With LDA, we obtain for the (110) surface of GaAlAs2 (Pmn21) (7.2 Å film) an ionisation energy of 4.5 eV.
With PBE0@PBE, we obtain for the BaCaF4(11-20) surface (R-3m) (6.2 Å thick film) an ionisation energy of 8.4 eV.
With MACE-MPA-0+D3(BJ) (machine-learned potential), we obtain for the neutral Mg(Zn) defect (site 1 of 4) in Mg3Zn5O8 (Cm) (32-site supercell, all Δμ = 0 relative to the elemental phases) a ΔE_f of -2.5 eV.
With r2SCAN, we obtain for the (010) surface of Fe3CoPtNi (Amm2) (5.6 Å film) a theoretical bandgap of 0.0 eV.
With r2SCAN+D3(BJ), we obtain for the As(S) defect (site 5 of 8) in NbWMo2S8 (P1) (1/24 substitution) (remark: doubtful) a near-Fermi-level density of states (DOS, window half-width ≈ 0.4 eV) of 0.286 states/eV per atom.
With PBEsol, we obtain for La3Pb7 (Cmmm) a near-Fermi-level density of states (DOS, window half-width ≈ 0.2 eV) of 0.554 states/eV per atom.
Calculations on CoBi2SnO6 (R3) with revTPSS yield a highest spin moment of any atom of 2.557 μ_B.
With LDA (VWN), we obtain for the (100) surface of YNi2Si2 (I4/mmm) (7.9 Å film) a near-Fermi-level density of states (DOS, window half-width ≈ 0.2 eV) of 0.679 states/eV per atom.
Calculations on Ga2SbBi (I-42d) with PBE yield a volume of 32 A^3/atom.
Calculations on V substituting for Mo in WMoS4 (P-6m2) (1 in 4) with r2SCAN+D3(BJ) yield a length of lattice vector a of 3.176 Å, a unit-cell parameter c of 12.18 Å, an average of the 6 shortest interatomic distances from the doping site of 2.346 Å and a relative change in volume per atom of -1.094 %.
With vdW-DF2, we obtain for a sheet of TiSSe (P63mc) (2 layers) an E_vac − E_F of 5.6 eV.
With r2SCAN, we obtain for the N(B) defect (site 1 of 2) in Ta3V3B4 (P2/m) (25% N-doped) (remark: doubtful: the average over energy may be far from the value at the Fermi level itself, and can even change the other way) a near-Fermi-level density of states (DOS, window half-width ≈ 0.4 eV) of 0.347 states/eV per atom.